HSE06 on r2SCAN geometries run on amorphous multicomponent oxide with In, Ga and Zn cations in a mole ratio of 4:2:3, O atom (bonded to 3 In and 1 Zn; 3.80 Å from the defect) at interstitial H (charge -1; as H on metal; nearest metals Ga at 1.8 Å, In at 1.8 Å, Zn at 2.5 Å, In at 2.8 Å and Ga at 2.8 Å) (remark: such values missed their lab check; a learned potential made the glass; usually not the lowest form at this charge) finished: oxygen-17 quadrupolar coupling C_Q = 3.02 MHz
LAK on r2SCAN geometries run on amorphous multicomponent oxide with In, Ga and Zn cations in a mole ratio of 10:1:1, O atom (bonded to 2 In and 1 Ga; 2.89 Å from the defect) at an O vacancy holding two H (charge +2; as one H on metal and a hydroxyl; the missing O was bonded to 3 In; nearest metals In at 1.8 Å, In at 2.3 Å, In at 2.3 Å, In at 3.2 Å and In at 3.6 Å) (remark: such values missed their lab check; a learned potential made the glass) finished: oxygen-17 quadrupolar coupling C_Q = 4.53 MHz
r²SCAN run on amorphous multicomponent oxide with In, Ga and Zn cations in a mole ratio of 2:1:2, O atom (bonded to 2 In and 1 Zn; 3.01 Å from the defect) at an O vacancy holding one H (charge +1; as H on metal; the missing O was bonded to 3 In and 1 Zn; nearest metals Zn at 1.8 Å, In at 2.2 Å, In at 2.4 Å, In at 2.6 Å and In at 3.2 Å) (remark: such values missed their lab check; a learned potential made the glass) finished: oxygen-17 quadrupolar coupling C_Q = 4.15 MHz, electric field gradient asymmetry parameter = 0.88
LAK on r2SCAN geometries run on amorphous InGaZnO4 of low density (5.53 g/cm³), O atom (bonded to 3 In and 1 Zn at 1.94 to 2.61 Å), defect-free, quenched sample 3 (remark: such values missed their lab check; a learned potential made the glass) finished: oxygen-17 quadrupolar coupling C_Q = 4.91 MHz
LAK on r2SCAN geometries run on amorphous In-Ga-Zn oxide (In:Ga:Zn = 1:1:2), O atom (bonded to 1 In, 1 Ga and 1 Zn; 2.85 Å from the defect) at interstitial H (charge -1; as H on metal; nearest metals Ga at 1.6 Å, Zn at 2.1 Å, Zn at 3.0 Å, In at 3.2 Å and Zn at 3.3 Å) (remark: such values missed their lab check; a learned potential made the glass; usually not the lowest form at this charge; includes a lasting rearrangement of the glass) finished: oxygen-17 quadrupolar coupling C_Q = 4.07 MHz
r2SCAN with semicore states run on amorphous multicomponent oxide with In, Ga and Zn cations in a mole ratio of 1:3:6, O atom (bonded to 1 Ga and 3 Zn at 1.87 to 2.25 Å), quenched, defect-free, sample ID 3 (remark: such values missed their lab check; a learned potential made the glass) finished: oxygen-17 quadrupolar coupling C_Q = -4.39 MHz
LAK on r2SCAN geometries run on amorphous multicomponent oxide with In, Ga and Zn cations in a mole ratio of 3:1:1, O atom (bonded to 2 In and 1 Ga at 1.86 to 2.08 Å), quenched, defect-free, sample ID 1 (remark: such values missed their lab check; a learned potential made the glass) finished: oxygen-17 quadrupolar coupling C_Q = 5.00 MHz
HSE06 on r2SCAN geometries run on amorphous In-Zn mixed oxide with a molar In-to-Zn ratio of 5:1, O atom (bonded to 2 In and 2 Zn at 1.89 to 2.28 Å), quenched, defect-free, sample ID 1 (remark: such values missed their lab check; a learned potential made the glass) finished: oxygen-17 quadrupolar coupling C_Q = -2.40 MHz
LAK on r2SCAN geometries run on amorphous multicomponent oxide with In, Ga and Zn cations in a mole ratio of 4:1:1, O atom (bonded to 3 In and 1 Zn at 2.06 to 2.38 Å), quenched, defect-free, sample ID 3 (remark: such values missed their lab check; a learned potential made the glass; the sign means little, as η is near 1) finished: oxygen-17 quadrupolar coupling C_Q = 3.24 MHz
r²SCAN run on amorphous In-Ga-Zn oxide (In:Ga:Zn = 3:1:2), O atom (bonded to 2 In and 2 Ga; 2.69 Å from the defect) at interstitial H (charge -1; as H on metal; nearest metals Ga at 1.7 Å, In at 1.9 Å, Zn at 2.2 Å, Ga at 3.0 Å and In at 3.4 Å) (remark: such values missed their lab check; a learned potential made the glass; the structure isn't a minimum in HSE06; usually not the lowest form at this charge) finished: oxygen-17 quadrupolar coupling C_Q = -3.31 MHz, electric field gradient asymmetry parameter = 0.76
LAK on r2SCAN geometries run on amorphous In-Ga mixed oxide with a molar In-to-Ga ratio of 1:5, O atom (bonded to 1 In and 2 Ga at 1.84 to 2.30 Å), quenched, defect-free, sample ID 1 (remark: such values missed their lab check; a learned potential made the glass) finished: oxygen-17 quadrupolar coupling C_Q = 4.17 MHz
HSE06 on r2SCAN geometries run on amorphous multicomponent oxide with In, Ga and Zn cations in a mole ratio of 1:4:1, O atom (bonded to 3 Ga; 3.18 Å from the defect) at an O vacancy (charge 0; the missing O was bonded to 3 Ga; nearest metals Ga at 1.4 Å, Ga at 1.6 Å, Ga at 2.1 Å, Ga at 2.8 Å and Ga at 3.4 Å) (remark: such values missed their lab check; a learned potential made the glass) finished: oxygen-17 quadrupolar coupling C_Q = 5.67 MHz
HSE06 on r2SCAN geometries run on amorphous In-Ga-Zn oxide (In:Ga:Zn = 5:1:3), O atom (bonded to 1 Ga and 2 Zn; 2.90 Å from the defect) at interstitial H (charge -1; as H on metal; nearest metals In at 2.0 Å, In at 2.1 Å, In at 2.3 Å, Zn at 2.8 Å and Ga at 3.4 Å) (remark: such values missed their lab check; a learned potential made the glass; usually not the lowest form at this charge) finished: oxygen-17 quadrupolar coupling C_Q = 4.93 MHz
r²SCAN run on amorphous In-Ga mixed oxide with a molar In-to-Ga ratio of 1:1, O atom (bonded to 1 In and 2 Ga at 1.81 to 2.19 Å), quenched, defect-free, sample ID 3 (remark: such values missed their lab check; a learned potential made the glass) finished: oxygen-17 quadrupolar coupling C_Q = 5.16 MHz, electric field gradient asymmetry parameter = 0.46
HSE06 on r2SCAN geometries run on In2O3 in the amorphous state, O atom (of a hydroxyl; neighbours In at 2.21 Å (which has 5 O), In at 2.22 Å (5 O), In at 2.28 Å (5 O); H at 0.972 Å; 0.97 Å from the defect) at an O vacancy holding two H (charge +2; as one H on metal and a hydroxyl; the missing O was bonded to 4 In; nearest metals In at 2.1 Å, In at 2.5 Å, In at 2.8 Å, In at 2.9 Å and In at 3.5 Å) (remark: such values missed their lab check; a learned potential made the glass) finished: oxygen-17 quadrupolar coupling C_Q = -5.87 MHz, electric field gradient asymmetry parameter = 0.02
LAK on r2SCAN geometries run on amorphous multicomponent oxide with In, Ga and Zn cations in a mole ratio of 5:1:6, O atom (bonded to 1 In and 3 Zn; 3.88 Å from the defect) at an O vacancy (charge +2; the missing O was bonded to 2 In and 2 Zn; nearest metals In at 2.2 Å, Zn at 2.2 Å, Zn at 2.2 Å, In at 2.3 Å and Zn at 3.6 Å) (remark: such values missed their lab check; a learned potential made the glass; includes a lasting rearrangement of the glass) finished: oxygen-17 quadrupolar coupling C_Q = 1.41 MHz
r²SCAN run on Ga2O3 in the amorphous state, O atom (bonded to 4 Ga at 1.94 to 2.13 Å), quenched, defect-free, sample ID 4 (remark: such values missed their lab check; a learned potential made the glass) finished: oxygen-17 quadrupolar coupling C_Q = -3.07 MHz, electric field gradient asymmetry parameter = 0.27
LAK on r2SCAN geometries run on amorphous Ga-Zn mixed oxide with a molar Ga-to-Zn ratio of 1:2, O atom (bonded to 4 Zn; 3.28 Å from the defect) at an O vacancy (charge 0; the missing O was bonded to 4 Zn; nearest metals Zn at 1.5 Å, Zn at 1.5 Å, Zn at 1.8 Å, Ga at 2.9 Å and Zn at 3.0 Å) (remark: such values missed their lab check; a learned potential made the glass) finished: oxygen-17 quadrupolar coupling C_Q = 1.63 MHz
r²SCAN run on amorphous In-Zn mixed oxide with a molar In-to-Zn ratio of 1:1, O atom (bonded to 4 Zn; 3.99 Å from the defect) at interstitial H (charge -1; as a hydroxyl; nearest metals Zn at 2.4 Å, Zn at 2.6 Å, Zn at 2.7 Å, Zn at 2.7 Å and Zn at 2.9 Å) (remark: such values missed their lab check; a learned potential made the glass; it may ionize in a larger cell; metals trap two of the electrons, and in HSE06 such forms are almost never as stable as charge +1; includes a lasting rearrangement of the glass) finished: oxygen-17 quadrupolar coupling C_Q = 1.09 MHz, electric field gradient asymmetry parameter = 0.71
r²SCAN run on amorphous multicomponent oxide with In, Ga and Zn cations in a mole ratio of 1:2:1, O atom (bonded to 3 Ga; 2.88 Å from the defect) at an O vacancy (charge 0; the missing O was bonded to 2 Ga and 1 Zn; nearest metals Zn at 1.6 Å, Ga at 1.6 Å, Ga at 1.6 Å, Ga at 3.1 Å and Ga at 3.3 Å) (remark: such values missed their lab check; a learned potential made the glass) finished: oxygen-17 quadrupolar coupling C_Q = 5.92 MHz, electric field gradient asymmetry parameter = 0.10
HSE06 on r2SCAN geometries run on amorphous In-Zn mixed oxide with a molar In-to-Zn ratio of 1:3, O atom (bonded to 1 In and 3 Zn; 3.56 Å from the defect) at an O vacancy holding one H (charge +1; as H on metal; the missing O was bonded to 1 In and 3 Zn; nearest metals In at 1.9 Å, Zn at 2.0 Å, Zn at 2.0 Å, Zn at 2.3 Å and Zn at 3.4 Å) (remark: such values missed their lab check; a learned potential made the glass; includes a lasting rearrangement of the glass) finished: oxygen-17 quadrupolar coupling C_Q = 4.38 MHz
HSE06 on r2SCAN geometries run on amorphous multicomponent oxide with In, Ga and Zn cations in a mole ratio of 2:1:1, O atom (bonded to 2 In, 1 Ga and 1 Zn; 3.37 Å from the defect) at an O vacancy (charge 0; the missing O was bonded to 4 In; nearest metals In at 1.9 Å, In at 2.2 Å, In at 2.6 Å, In at 2.7 Å and Zn at 3.2 Å) (remark: such values missed their lab check; a learned potential made the glass) finished: oxygen-17 quadrupolar coupling C_Q = 2.87 MHz
HSE06 on r2SCAN geometries run on amorphous In-Ga oxide (In:Ga = 3:1), O atom (bonded to 3 In; 2.90 Å from the defect) at an O vacancy holding two H (charge +2; as one H on metal and a hydroxyl; the missing O was bonded to 1 In and 2 Ga; nearest metals In at 1.8 Å, Ga at 1.8 Å, Ga at 2.7 Å, Ga at 2.9 Å and Ga at 3.5 Å) (remark: such values missed their lab check; a learned potential made the glass) finished: oxygen-17 quadrupolar coupling C_Q = -3.08 MHz
LAK on r2SCAN geometries run on amorphous multicomponent oxide with In, Ga and Zn cations in a mole ratio of 2:2:1, O atom (neighbours In at 2.15 Å (which has 6 O), In at 2.21 Å (5 O), In at 2.34 Å (5 O), In at 2.40 Å (5 O); 2.6 Å from the defect) at interstitial H (charge -1; as H on metal; nearest metals In at 1.9 Å, In at 2.0 Å, In at 2.2 Å, Zn at 2.9 Å and Ga at 3.2 Å) (remark: such values missed their lab check; a learned potential made the glass; usually not the lowest form at this charge) finished: oxygen-17 quadrupolar coupling C_Q = 2.48 MHz, electric field gradient asymmetry parameter = 0.42